First-principles data

According to mBEEF, a neutral Zr vacancy (site 5 of 5) in ScZr12Al3 [P4/mmm] (32-atom cell, from the pure elements) (remark: doubtful: it includes the strain energy of another functional's geometry) has a formation energy of 2.38 eV.